MACE-MPA-0 (machine-learned potential) run on CuAsTe3 in Cmc2_1 (remark: doubtful: the cell is unstable against strain in DFT) finished: VRH shear modulus G = 11.18 GPa, polycrystalline Young's modulus (Hill) = 30.96 GPa, Poisson's ratio (Voigt–Reuss–Hill average) = 0.384, vL (polycrystal) = 3.151 km/s, vt (polycrystal) = 1.366 km/s, Debye temperature from elastic constants = 149.7 K
r2SCAN run on NiGe2 in Fm-3m finished: length of lattice vector a = 5.679 angstrom
r2SCAN run on Na2ThF6 in P-31m finished: length of lattice vector a = 5.564 angstrom, lattice parameter c = 5.202 angstrom
vdW-DF-cx run on MgAu6 in P4/mmm, neutral magnesium vacancy defect, Mg-rich environment, 28 atoms per supercell (remark: doubtful: it includes the strain energy of another functional's geometry) finished: E_f = 2.75 eV
HSEsol run on YFBr2 in Immm, freestanding sheet, thickness 1 layer finished: electron affinity (EA) = 3.35 eV
OFR2 run on Au2Ga2Sn in P63/mmc, (0001) surface, 12.8 Å film finished: WF = 4.13 eV
r2SCAN run on ZrGe in Cmcm, neutral C interstitial, 24-atom cell finished: largest displacement of a host atom = 0.150 angstrom
r²SCAN+SOC run on Ti5NbAl6(001) surface in Immm, d_slab = 5.9 Å (remark: doubtful: it includes the strain energy of another functional's geometry) finished: surface energy = 1.82 J/m^2
PET-OMAD-S (machine-learned potential) run on Bi3Se3O in P63/m, neutral Bi-on-Se antisite, 28-atom cell, from the pure elements finished: E_f = 0.97 eV
r2SCAN run on HfMoPt4Si6 in Pm, neutral Pt vacancy (site 1 of 4), 24-atom cell finished: average outward breathing displacement of the defect's nearest neighbours = 0.003 angstrom, largest displacement of a host atom = 0.113 angstrom
HSE06 run on CoPt8(100) surface in I4/mmm, d_slab = 8.2 Å (remark: doubtful: it includes the strain energy of another functional's geometry) finished: surface energy = 2.22 J/m^2
r²SCAN+D3(BJ) run on LaYCu2O2Te2 in P4mm finished: calculated widest DOS gap near the Fermi level EF = 1.537 eV, calculated ε(lowest unoccupied) − ε(highest occupied) = 1.537 eV
PBEsol+D3 run on InAl2Sb3(100) surface in C2, d_slab = 20.0 Å finished: E_vac − E_VBM = 4.61 eV
PBEsol run on MgRuRhSi(110) surface in F-43m, d_slab = 10.5 Å finished: WF = 4.37 eV
PBEsol run on Na2TiF6 in P-31m, neutral lithium interstitial defect, 27-atom simulation cell finished: total spin magnetic moment of the cell = 1 μ_B, maximum site-projected spin moment = 0.259 μ_B
GAM run on FeCo2Al3(110) surface in P4/mmm, d_slab = 8.0 Å finished: N(E) within ~0.2 eV of EF = 0.791 states/eV per atom, electron spin polarization in an energy window around EF = -32.31 %, maximum site-projected spin moment = 2.529 μ_B
HSE06 run on YMn2B2(100) surface in I4/mmm, d_slab = 6.9 Å finished: calculated bandgap energy = 0.00 eV
PET-MAD-S 1.6 (machine-learned potential) run on HfMoSi4 in P4/mmm, (101) surface, 12.0 Å film finished: surface energy = 1.91 J/m^2
N12-SX run on GaAl4P4As in Imm2, (100) surface, 7.8 Å film finished: electron affinity (EA) = 3.99 eV
PBEsol run on Ti2W3(0001) surface in R-3m, d_slab = 13.7 Å finished: WF = 3.52 eV
PBEsol run on Pd6Au5Al in Immm (remark: without LO-TO splitting) finished: highest-frequency Γ mode without LO–TO splitting = 260 cm⁻¹
r2SCAN run on Ba5Al5P in P-6m2, neutral P-on-Al antisite (6-fold site), 44-atom cell finished: N(E) within ~0.4 eV of EF = 0.416 states/eV per atom
PBEsol run on TiCo2Al(100) surface in Imm2, d_slab = 4.6 Å finished: surface energy = 2.69 J/m^2
vdW-DF2 run on Mg2CdZnO4(100) surface in I-42m, d_slab = 7.1 Å finished: electron affinity (EA) = 6.46 eV